- alpha-quartz SiO$_{2}$, N–Li defect pair (N$_{O}$–Li$_{i}$), charge +1, spin 1/2, about C1 symmetry, nucleus: Si with 3 O at 1.59 to 1.64 Å, 1 N at 1.72 Å and 1 Li at 2.58 Å, 1.72 Å from the atom with the most spin: HSE spin-up minus spin-down electron count in the atom's Voronoi cell 0.006 electrons, s-projected spin magnetization within the atom's PAW sphere -0.004 electrons, N$_{p}$↑ − N$_{p}$↓ in the atom's PAW sphere -0.007 electrons, N$_{d}$↑ − N$_{d}$↓ in the atom's PAW sphere 0.006 electrons